Simulation summary

compound & case & theory & remark & result \\
\hline
V_O defect in amorphous Ga-Zn oxide, Ga/Zn = 2/1 & 168-atom model no. 6 & HSE06 (relaxed in HSE06) + transition-state theory with r²SCAN prefactors & a learned potential made the glass; not checked against measurements & log10 D (cm²/s) at 100 °C, EF at the CBM, with trapping in charge state 0 -34.3; log10 D (cm²/s) at 200 °C, EF at the CBM, with trapping in charge state 0 -27.0; log10 D (cm²/s) at 300 °C, EF at the CBM, with trapping in charge state 0 -22.2; log10 D (cm²/s) at 400 °C, EF at the CBM, with trapping in charge state 0 -18.8 \\
H interstitial defect in amorphous InGaZnO₄, cooling rate = 3 K/ps & 168-atom model no. 7 & r²SCAN + transition-state theory & a learned potential made the glass; the activation energy is too high, to judge by measurements & log10 of the defect diffusion coefficient in cm²/s for charge state +1 at 100 °C -14.7; log10 of the defect diffusion coefficient in cm²/s for charge state +1 at 200 °C -11.8; log10 of the defect diffusion coefficient in cm²/s for charge state +1 at 300 °C -9.9; log10 of the defect diffusion coefficient in cm²/s for charge state +1 at 400 °C -8.6 \\
interstitial H in amorphous In-Ga oxide (In:Ga = 1:5) & 180-atom sample no. 2 & HISS + transition-state theory with r²SCAN prefactors & a learned potential made the glass; the activation energy is too high, to judge by measurements & log10 of the defect diffusion coefficient in cm²/s for charge state +1 at 100 °C -19.1; log10 of the defect diffusion coefficient in cm²/s for charge state +1 at 200 °C -15.7; log10 of the defect diffusion coefficient in cm²/s for charge state +1 at 300 °C -13.4; log10 of the defect diffusion coefficient in cm²/s for charge state +1 at 400 °C -11.8 \\
V_O defect in amorphous In-Zn oxide, In/Zn = 1/1 & 162-atom model no. 1 & HSE06 (relaxed in HSE06) + transition-state theory with r²SCAN prefactors & a learned potential made the glass; not checked against measurements; corrected for the glass's own relaxation & log10 of the defect diffusion coefficient in cm²/s for charge state +2 at 100 °C -16.3; log10 of the defect diffusion coefficient in cm²/s for charge state +2 at 200 °C -13.1; log10 of the defect diffusion coefficient in cm²/s for charge state +2 at 300 °C -11.1; log10 of the defect diffusion coefficient in cm²/s for charge state +2 at 400 °C -9.7 \\
interstitial hydrogen in amorphous gallium zinc oxide (Ga:Zn = 1:1) & 162-atom model no. 3 & HISS + transition-state theory with r²SCAN prefactors & a learned potential made the glass; the activation energy is too high, to judge by measurements & log10 D (cm²/s) at 100 °C, EF at the CBM, with trapping in charge state -1 -29.8; log10 D (cm²/s) at 200 °C, EF at the CBM, with trapping in charge state -1 -23.5; log10 D (cm²/s) at 300 °C, EF at the CBM, with trapping in charge state -1 -19.5; log10 D (cm²/s) at 400 °C, EF at the CBM, with trapping in charge state -1 -16.6 \\
interstitial hydrogen in amorphous indium gallium oxide (In:Ga = 2:1) & sample mean & HSE06 + transition-state theory with r²SCAN prefactors & a learned potential made the glass; the activation energy is too high, to judge by measurements & log10 of the defect diffusion coefficient in cm²/s for charge state +1 at 100 °C -18.9; log10 of the defect diffusion coefficient in cm²/s for charge state +1 at 200 °C -15.2; log10 of the defect diffusion coefficient in cm²/s for charge state +1 at 300 °C -12.8; log10 of the defect diffusion coefficient in cm²/s for charge state +1 at 400 °C -11.1 \\
a-In-Ga-Zn-O (In:Ga:Zn = 1:4:1) containing an H_i defect & 174-atom model no. 8 & r²SCAN + transition-state theory & a learned potential made the glass; the activation energy is too high, to judge by measurements & log10 of the defect diffusion coefficient in cm²/s for charge state +1 at 100 °C -19.7; log10 of the defect diffusion coefficient in cm²/s for charge state +1 at 200 °C -15.6; log10 of the defect diffusion coefficient in cm²/s for charge state +1 at 300 °C -12.9; log10 of the defect diffusion coefficient in cm²/s for charge state +1 at 400 °C -11.0 \\
V_O in amorphous In-Ga-Zn-O (In:Ga:Zn = 1:3:6 at. ratio) & 154-atom model no. 7 & HSE06 (relaxed in HSE06) + transition-state theory with r²SCAN prefactors & a learned potential made the glass; not checked against measurements & log10 D (cm²/s) at 100 °C, EF at the CBM, with trapping in charge state 0 -33.2; log10 D (cm²/s) at 200 °C, EF at the CBM, with trapping in charge state 0 -26.6; log10 D (cm²/s) at 300 °C, EF at the CBM, with trapping in charge state 0 -22.2; log10 D (cm²/s) at 400 °C, EF at the CBM, with trapping in charge state 0 -19.2 \\
V_O in amorphous In-Ga-Zn-O (In:Ga:Zn = 4:1:1 at. ratio) & 174-atom model no. 2 & DD-PBE0 + transition-state theory with r²SCAN prefactors & a learned potential made the glass; not checked against measurements; the highest saddle's energy is only estimated; corrected for the glass's own relaxation & log10 D (cm²/s) at 100 °C, EF at the CBM, with trapping in charge state 0 -21.8; log10 D (cm²/s) at 200 °C, EF at the CBM, with trapping in charge state 0 -17.5; log10 D (cm²/s) at 300 °C, EF at the CBM, with trapping in charge state 0 -14.8; log10 D (cm²/s) at 400 °C, EF at the CBM, with trapping in charge state 0 -12.9 \\
V_O defect in amorphous Ga-Zn oxide, Ga/Zn = 5/1 & 174-atom model no. 7 & HSE06 (relaxed in HSE06) + transition-state theory with r²SCAN prefactors & a learned potential made the glass; not checked against measurements & log10 of the defect diffusion coefficient in cm²/s for charge state +2 at 100 °C -19.5; log10 of the defect diffusion coefficient in cm²/s for charge state +2 at 200 °C -15.8; log10 of the defect diffusion coefficient in cm²/s for charge state +2 at 300 °C -13.4; log10 of the defect diffusion coefficient in cm²/s for charge state +2 at 400 °C -11.8 \\
V_O in amorphous In-Ga-Zn-O (In:Ga:Zn = 2:1:1 at. ratio) & 171-atom model no. 3 & HSE06 (relaxed in HSE06) + transition-state theory with r²SCAN prefactors & a learned potential made the glass; not checked against measurements; the highest saddle's energy is only estimated & log10 D (cm²/s) at 100 °C, EF at the CBM, with trapping in charge state 0 -17.7; log10 D (cm²/s) at 200 °C, EF at the CBM, with trapping in charge state 0 -14.0; log10 D (cm²/s) at 300 °C, EF at the CBM, with trapping in charge state 0 -11.6; log10 D (cm²/s) at 400 °C, EF at the CBM, with trapping in charge state 0 -9.9 \\
interstitial hydrogen in amorphous indium gallium oxide (In:Ga = 1:1) & 180-atom model no. 5 & HSE06 + transition-state theory with r²SCAN prefactors & a learned potential made the glass; the activation energy is too high, to judge by measurements & log10 of the defect diffusion coefficient in cm²/s for charge state +1 at 100 °C -18.9; log10 of the defect diffusion coefficient in cm²/s for charge state +1 at 200 °C -15.1; log10 of the defect diffusion coefficient in cm²/s for charge state +1 at 300 °C -12.6; log10 of the defect diffusion coefficient in cm²/s for charge state +1 at 400 °C -10.8 \\
V_O in amorphous In-Ga-Zn-O (In:Ga:Zn = 1:2:1 at. ratio) & 171-atom model no. 7 & r²SCAN + transition-state theory & a learned potential made the glass; not checked against measurements & log10 of the defect diffusion coefficient in cm²/s for charge state +2 at 100 °C -25.3; log10 of the defect diffusion coefficient in cm²/s for charge state +2 at 200 °C -20.3; log10 of the defect diffusion coefficient in cm²/s for charge state +2 at 300 °C -17.0; log10 of the defect diffusion coefficient in cm²/s for charge state +2 at 400 °C -14.8 \\
V_O in amorphous In-Ga-Zn-O (In:Ga:Zn = 3:1:2 at. ratio) & 168-atom model no. 7 & r²SCAN + transition-state theory & a learned potential made the glass; not checked against measurements & log10 of the defect diffusion coefficient in cm²/s for charge state +2 at 100 °C -22.3; log10 of the defect diffusion coefficient in cm²/s for charge state +2 at 200 °C -18.1; log10 of the defect diffusion coefficient in cm²/s for charge state +2 at 300 °C -15.4; log10 of the defect diffusion coefficient in cm²/s for charge state +2 at 400 °C -13.5 \\
V_O in amorphous In-Ga-Zn-O (In:Ga:Zn = 3:2:1 at. ratio) & sample mean & HISS + transition-state theory with r²SCAN prefactors & a learned potential made the glass; not checked against measurements & log10 of the defect diffusion coefficient in cm²/s for charge state +2 at 100 °C -21.8; log10 of the defect diffusion coefficient in cm²/s for charge state +2 at 200 °C -17.4; log10 of the defect diffusion coefficient in cm²/s for charge state +2 at 300 °C -14.5; log10 of the defect diffusion coefficient in cm²/s for charge state +2 at 400 °C -12.5 \\
V_O defect in amorphous In-Zn oxide, In/Zn = 2/1 & 168-atom model no. 8 & r²SCAN + transition-state theory & a learned potential made the glass; not checked against measurements; corrected for the glass's own relaxation & log10 of the defect diffusion coefficient in cm²/s for charge state +2 at 100 °C -22.9; log10 of the defect diffusion coefficient in cm²/s for charge state +2 at 200 °C -17.8; log10 of the defect diffusion coefficient in cm²/s for charge state +2 at 300 °C -14.5; log10 of the defect diffusion coefficient in cm²/s for charge state +2 at 400 °C -12.2 \\